{"compound": "clean Ru(0001)", "system": "MoO2Cl2 adsorbed, 1.01 nm² cell", "method": "RPBE//r2SCAN+rVV10", "remark": "not checked against measurements; the adsorbed molecule has a nearly broken bond", "E_ads of the molecule (negative = bound) [eV]": -1.07}
{"compound": "amorphous HfO2 with 6.7 OH/nm²", "system": "reaction O-H* + HfCl4 → O-HfCl3* + HCl at a full inhibitor layer of 2,2,6,6-tetramethyl-3,5-heptanedione (enol) (bound by Hthd + OH* → C11H19O2* + H2O; 1.7 per nm²), 1.19 nm² cell", "method": "HSE06-D3(BJ)//r2SCAN+rVV10", "remark": "not checked against measurements; a surface atom is drawn up, over an unknown barrier; one patch of a glass that a learned potential made", "reaction energy including product desorption, relative to the separated reactants [eV]": 0.63}
{"compound": "a-Mo30Si45O25", "system": "melt-quenched, atoms at rest", "method": "r2SCAN + Kubo-Greenwood on PBEsol geometries", "remark": "this method missed its lab check on glasses; the true value may be far higher, owing to localization; such Si-rich glasses come out far too low; its elements have begun to separate, so it may depend on the cell's size; a learned potential made the glass", "residual dc resistivity [uOhm cm]": 474}
{"compound": "a free-standing (011) film of 8 cation layers cut from polar orthorhombic (Pca21) Hf0.5Zr0.5O2", "system": "polar axis c, Hf and Zr in alternate planes, with 3 HCl taken up on each face per 37 Å² cell", "method": "PBEsol on r2SCAN+rVV10 geometries", "remark": "not checked against measurements", "bulk energy difference ΔE, parent phase minus monoclinic (P21/c) phase [meV per cation]": 55.2}
{"compound": "a-InGaZnO4 model prepared by cooling at 270 K/ps", "system": "O atom (of a hydroxyl; neighbours Zn at 1.97 Å (which has 5 O), In at 2.13 Å (6 O); H at 0.984 Å; 0.98 Å from the defect) at interstitial H (charge +1; as a hydroxyl; nearest metals Zn at 2.3 Å, In at 2.6 Å, Ga at 2.6 Å, Zn at 2.7 Å and In at 3.0 Å), 1 eV broadening, energy scale calibrated to ZnO's measured peak", "method": "r2SCAN with a full core hole", "remark": "such values missed their lab check; a learned potential made the glass", "X-ray absorption onset E_onset at the O K edge (0.25 Mb criterion) [eV]": 532.70, "centroid energy of the O K-edge absorption spectrum between 528 and 548 eV [eV]": 539.48, "O K-edge XANES peak energy (peak 1 of 4) [eV]": 535.0, "O K-edge XAS peak position (peak 2 of 4) [eV]": 537.2, "oxygen K-edge NEXAFS peak position (3rd peak out of 4) [eV]": 539.0, "O K-edge XAS peak position (4th of 4 peaks) [eV]": 545.6}
{"compound": "rutile-type TiO2 with 2 substitutional Al on the Ti sublattice and 1 vacancy on the O sublattice per 16-formula-unit cell", "system": "lowest arrangement found, (101) film clamped to the lattice of MoO2, space group P1, the ideal rutile cell's axes", "method": "DFT-PBEsol", "remark": "the same calculation in PBEsol on the r2SCAN+rVV10 structure missed its lab check; the rutile cell can't hold a distortion that may lower it; for one orientation of the dopants", "optical relative permittivity parallel to a": 5.52, "optical dielectric constant along the b axis": 5.73, "electronic (ion-clamped) permittivity along c": 7.23}
{"compound": "polar orthorhombic (Pca21) ZrO2 with Ca on 3.12% of the cation sites and compensating vacancies on 1.56% of the O sites", "system": "stress-free, one quasi-random Zr31CaO63 cell, uniform polarization reversal with the polar and spacer layers swapping roles", "method": "DFT-PBEsol", "remark": "not checked against measurements", "transition-state energy for polarization switching, relative to the initial polar state [meV per formula unit]": 40.1, "ΔE between final and initial polarization states, E_final − E_initial, with dopants kept on their original sites [meV per formula unit]": 18.5, "Psp (half the switching charge along c) [μC/cm²]": 49.6}
{"compound": "O-adsorbed monolayer MoS2 at a coverage of 2.9 O nm⁻²", "system": "removal of one surface atom as MoO3(g), 1.40 nm² cell", "method": "HSE06//r2SCAN+rVV10", "remark": "not checked against measurements; an upper bound; this coverage is unstable against its neighbours, or a lower structure was missed", "lowest removal energy found among the sites, with any ligands supplied by the surface [eV]": 5.37}
{"compound": "gaseous In(NCO)", "system": "name: (isocyanato)indium", "method": "binary-encounter-Bethe (BEB) theory on Hartree-Fock orbitals with an ωB97M-V threshold", "remark": "not checked against measurements", "electron-impact total ionization cross section (TICS) at 10 eV [Å²]": 0.0565, "electron-impact total ionization cross section (TICS) at 12 eV [Å²]": 0.513, "electron-impact total ionization cross section (TICS) at 15 eV [Å²]": 1.45, "electron-impact total ionization cross section (TICS) at 20 eV [Å²]": 2.95, "electron-impact total ionization cross section (TICS) at 30 eV [Å²]": 5.23, "electron-impact total ionization cross section (TICS) at 50 eV [Å²]": 7.45}
{"compound": "gas-phase dissociation Ni(dmap)⁻ → Ni + dmap⁻", "system": "dmap: 1-dimethylamino-2-propoxo", "method": "ωB97M-V//ωB97X-D3(BJ)", "remark": "not checked against measurements; the double hybrid and the other functionals disagree; a ground state's spin is unsure", "E_diss at 0 K [eV]": 2.21}
{"compound": "dissociation of adsorbed Si2H6 into SiH3SiH2* and H* on Si-terminated C54 TiSi2(111)", "method": "harmonic transition-state theory on RPBE//rev-vdW-DF2", "remark": "the reactant is unbound in this method, so this means little", "log10 kf(200 °C) in s⁻¹": 12.3, "log10 kf(300 °C) in s⁻¹": 12.3, "log10 kf(400 °C) in s⁻¹": 12.3}
{"compound": "gaseous CH3OCH3", "method": "ωB97X-D3(BJ)", "electric dipole magnitude [D]": 1.42}
{"compound": "an isolated pair of neutral K and Ba atoms", "system": "lowest electronic state found, relative to the separate atoms", "method": "scalar-relativistic r2SCAN", "remark": "not checked against measurements", "interatomic potential at 2 Å [eV]": 7.765, "interatomic potential at 2.2 Å [eV]": 4.302, "interatomic potential at 2.4 Å [eV]": 2.446, "interatomic potential at 2.6 Å [eV]": 1.436, "interatomic potential at 2.8 Å [eV]": 0.848, "interatomic potential at 3 Å [eV]": 0.473}
{"compound": "SiCl2⁻ + OH channel of dissociative attachment to SiCl2(OH) in the gas phase", "method": "PBE0-D3(BJ)//ωB97X-D3(BJ)", "remark": "not checked against measurements", "Eth (thermochemical, 0 K) [eV]": 2.29}
{"compound": "amorphous phase of In-Ga-Zn-O with 4:2:3 cation stoichiometry", "system": "Ga atom (bonded to 5 O; 3.57 Å from the defect) at interstitial H (charge -1; as a hydroxyl; nearest metals Ga at 2.2 Å, Zn at 2.2 Å, Ga at 2.5 Å, Zn at 2.6 Å and In at 3.1 Å)", "method": "DFT-r2SCAN", "remark": "not checked against measurements; a learned potential made the glass; metals trap two of the electrons, and in HSE06 such forms are almost never as stable as charge +1; includes a lasting rearrangement of the glass; without the cell's charged background, about 0.2 eV higher per unit of positive charge; with the core hole its sign may differ", "initial-state contribution to the Ga 1s binding energy shift from the average over Ga atoms in the defect-free film [eV]": 0.06, "initial-state Ga 1s core-level binding energy shift relative to the same atom in the defect-free structure [eV]": -0.08}
{"compound": "the gas-phase reaction PH2I → PH2 + I", "method": "ωB97M(2)//PBE0-D3(BJ)", "bond dissociation energy at 298 K (as an enthalpy) [kJ mol⁻¹]": 211.5}
{"compound": "α-Ga2O3", "space_group": "R-3c", "system": "W_{i}", "method": "G0W0 from r2SCAN + r2SCAN relaxation energies", "remark": "a lower state may be missing; spin-orbit coupling matters here, and is left out; less sure for a partly filled d or f shell; an unsure finite-size correction; a charge may not be stable; the host's gap may be too narrow; not converged with the cell's size; not checked against measurements", "transition level ε(+3/+4) measured from the VBM [eV]": 3.24}
{"compound": "substitutional fluorine impurity (F_O) in an amorphous oxide of In and Ga in the atomic ratio 1:5", "system": "at an O site originally bonded to Ga at 1.85 Å, Ga at 1.85 Å, Ga at 1.89 Å, Fermi level at the conduction band minimum, against ½F2 and ½O2", "method": "HSE06 (relaxed in HSE06)", "remark": "a learned potential made the glass; not checked against measurements; one site in one model", "defect formation energy E^f[X^q] for q = +1 [eV]": 0.16}
{"compound": "hydroxylated monoclinic ZrO2(-111) surface with a bridging OH density of 4.5 nm⁻²", "system": "reaction O-H* + TiCl4 → O-TiCl3* + HCl (first ligand exchange), 1.33 nm² cell", "method": "r2SCAN+rVV10", "ZPE shift of the forward reaction barrier, from the adsorbed state [eV]": -0.06, "ZPE correction to the apparent activation barrier, measured from the separated reactants [eV]": -0.04, "ZPE correction to the adsorption energy of the unreacted adsorbed state [eV]": 0.02, "zero-point vibrational energy (ZPVE) correction to the reaction energy between separated reactants and separated products [eV]": -0.11}
{"compound": "zinc-blende GeSi", "space_group": "F-43m", "system": "interstitial Ta", "method": "r2SCAN with HSE06 band edges", "remark": "a lower state may be missing; spin-orbit coupling matters here, and is left out; less sure for a partly filled d or f shell", "transition level ε(0/+1) measured from the VBM [eV]": 0.51, "transition level ε(0/+1) measured down from the CBM [eV]": 0.59, "transition level ε(−1/0) measured from the VBM [eV]": 0.94, "transition level ε(−1/0) measured down from the CBM [eV]": 0.16}
{"compound": "elementary step PO* → O* + P* on the Ni-terminated (100) surface of δ-phase Ni2Si in the b < a < c axis setting", "method": "harmonic transition-state theory on RPBE//rev-vdW-DF2", "remark": "the surface itself rearranges", "log10(k_rev/s⁻¹) at 300 °C, per site at unit coverages": 5.0}
{"compound": "amorphous phase of In-Ga-Zn-O with 1:2:1 cation stoichiometry", "system": "O atom (neighbours Ga at 1.82 Å (which has 3 O), Zn at 1.89 Å (5 O), Zn at 1.93 Å (4 O); 2.41 Å from the defect) at an O vacancy (charge +1; the missing O was bonded to 1 In, 2 Ga and 1 Zn; nearest metals Ga at 1.8 Å, In at 1.9 Å, Ga at 2.1 Å, Zn at 2.5 Å and Zn at 3.5 Å)", "method": "DFT-r2SCAN", "remark": "a learned potential made the glass; this form is never the stable one in HSE06", "integrated s spin density within the atom's PAW sphere [electrons]": 0.004, "α minus β p-electron population in the atom's PAW sphere [electrons]": 0.053}
{"compound": "amorphous phase of In-Ga-Zn-O with 1:1:4 cation stoichiometry", "system": "O atom (neighbours Ga at 1.81 Å (which has 4 O), Zn at 1.94 Å (4 O), Ga at 1.98 Å (4 O); 2.94 Å from the defect) at an O vacancy (charge 0; the missing O was bonded to 1 In, 1 Ga and 2 Zn; nearest metals Ga at 1.6 Å, Zn at 1.7 Å, In at 2.4 Å, Zn at 2.6 Å and Zn at 3.3 Å)", "method": "HSE06 on r2SCAN geometries", "remark": "such values missed their lab check; a learned potential made the glass", "¹⁷O QCC (C_Q) [MHz]": 5.03, "η (EFG)": 0.34}
{"compound": "Nb7As4", "space_group": "C2/m", "system": "r2SCAN structure, axes b < c < a", "method": "LAK", "resistivity × mean free path (constant MFP, based on direction-averaged conductivity) [×10⁻¹⁶ Ω m²]": 22.2}
{"compound": "decomposition of surface-bound MoOBr2 to surface-bound MoOBr and bromine adatom on Mo(110)", "method": "RPBE//rev-vdW-DF2", "activation barrier relative to the adsorbed reactant [eV]": 0.08}
{"compound": "a-Si3N4 surface bearing 4.3 NH2 groups and 4.3 NH groups per nm²", "system": "reaction N-H* + Ru(C6H6)(chd) → N-Ru(C6H6)(chd·H)* (Ru(C6H6)(chd) = (benzene)(1,3-cyclohexadiene)ruthenium) at a full inhibitor layer of acetylacetone (enol) (bound by Hacac + NH2* → C5H7O2* + NH3; 3.4 per nm²), less one molecule per cell,, 1.16 nm² cell, gas at 10 Pa", "method": "transition-state theory on r2SCAN+rVV10", "remark": "not checked against measurements; a spectator ligand has slipped on or left its metal; an unconfirmed saddle; its edge-sharing tetrahedra may be unusually reactive; one patch of a glass that a learned potential made; the product can fall back, so it assumes a further step that takes 1 s; the slab has a lower form; with estimated vibrations", "lg(r_net / s⁻¹) per site, competing pathways excluded, T = 150 °C": -30.8, "lg(r_net / s⁻¹) per site, competing pathways excluded, T = 250 °C": -27.8, "lg(r_net / s⁻¹) per site, competing pathways excluded, T = 350 °C": -25.8}
{"compound": "the gas-phase dissociative electron attachment e⁻ + CF4 → CF3⁻ + F", "method": "PBE0-D3(BJ)//ωB97X-D3(BJ)", "remark": "not checked against measurements", "Eth (thermochemical, 0 K) [eV]": 3.90}
{"compound": "Mn substituting for Al at the Σ3 (112)[1-10] symmetric tilt grain boundary in CsCl-type NiAl", "system": "1.24 solute atoms per nm²", "method": "r2SCAN + Landauer transport", "remark": "this method missed its lab check on pure metals' clean boundaries; what a magnetic solute adds depends strongly on the functional; may not be converged", "increase in resistance-area product over the clean boundary [fΩ m²]": 0.047, "Sharvin-corrected specific resistance [fΩ m²]": 0.338, "average probability of electron reflection [%]": 26.1, "conductance per area from the Landauer formula [×10¹⁵ S/m²]": 0.7736}
{"compound": "Cu", "space_group": "Fm-3m", "system": "V_Cu at a 60° dislocation with Burgers vector 1/2⟨110⟩, Burgers vector 1/2⟨110⟩, line along ⟨110⟩, glide plane (111), one defect per 7.6 Å of line", "method": "RPBE on PBEsol geometries", "remark": "the same calculation in r2SCAN missed its lab check", "dislocation binding energy Eb (Eb > 0 means attraction) [eV]": 0.29}
{"compound": "substitutional Ti on one Si site 2.5 Å below the Si-terminated (112) surface of tetragonal WSi2", "method": "rev-vdW-DF2", "remark": "this method missed its lab check on pure metals", "reaction energy ΔE for host + Ti(s) → Ti-substituted host + Si(s) [eV]": 0.14, "energy of segregation from the corresponding site 4.4 Å deep to this site (negative if favorable) [eV]": -0.41}
{"compound": "alpha-Al2O3", "space_group": "R-3c", "system": "Y migration by the vacancy mechanism, path: the lowest for long-range travel, on Al's site, paired with a vacancy of Al, charge -3", "method": "DFT-r2SCAN", "remark": "a rival form or path lies close; it may have changed its form; not checked against measurements", "activation energy for migration under +2% biaxial strain in the (001) plane [eV]": 2.311}
{"compound": "CuAl2", "space_group": "I4/mcm", "system": "Ir_{Cu}", "method": "RPBE on r2SCAN geometries", "remark": "not checked against measurements", "E_sol(Ir), μ_Ir = E_bulk(Ir), μ_Cu = E_bulk(Cu) [eV]": -1.55}